DFT results

According to DFT (PBEsol), a slab cut parallel to the (010) plane of Ca2PtP (thickness ≈ 9 Å, indices referred to the ordered cell, Ba substituted for the outermost Ca) has a mean nearest-neighbour (NN) spacing of 2.701 Å, a distance between the outermost atomic planes of 7.041 Å and a substituent–host NN distance in the slab of 3.084 Å.
According to hybrid DFT (HSE06), the (010) surface of Pb3CdSSe3 (#8) (slab thickness = 4.2 Å) has a mean nearest-neighbour (NN) spacing of 2.705 Å, an extent of the slab's atomic coordinates along the surface normal of 2.678 Å and a shortest interatomic distance d_min of 2.551 Å.
At the DFT (r2SCAN) level, the (0001) surface of FeCuO3 (#148) (slab thickness = 9.1 Å) (remark: not the ground state) shows a mean nearest-neighbour (NN) spacing of 1.858 Å, an extent of the slab's atomic coordinates along the surface normal of 7.521 Å and a shortest interatomic distance d_min of 1.823 Å.
According to DFT (r2SCAN), the (100) surface of LaPt3Sb (#107) (slab thickness = 6.2 Å) has a mean nearest-neighbour (NN) spacing of 2.660 Å, an extent of the slab's atomic coordinates along the surface normal of 5.830 Å and a shortest interatomic distance d_min of 2.532 Å.
According to r2SCAN+D3(BJ), a 2D form of NiTeS (#156) (1 ML) has a mean nearest-neighbour (NN) spacing of 2.373 Å, a distance between the outermost atomic planes of 2.590 Å and a unit-cell parameter a of 3.504 Å.
According to DFT (r2SCAN), the (100) surface of PdAg3 (#59) (slab thickness = 4.7 Å) has a mean nearest-neighbour (NN) spacing of 2.775 Å, an extent of the slab's atomic coordinates along the surface normal of 2.438 Å and a shortest interatomic distance d_min of 2.773 Å.
According to DFT (PBEsol), the (11-20) surface of AuInBi (#156) (slab thickness = 9.4 Å) has a mean nearest-neighbour (NN) spacing of 2.811 Å, an extent of the slab's atomic coordinates along the surface normal of 7.419 Å and a shortest interatomic distance d_min of 2.744 Å.
According to DFT (r2SCAN), the (110) surface of Sr2Ir (Fm-3m) (7.6 Å film) has a mean nearest-neighbour (NN) spacing of 3.051 Å, an extent of the slab's atomic coordinates along the surface normal of 5.157 Å and a shortest interatomic distance d_min of 2.995 Å.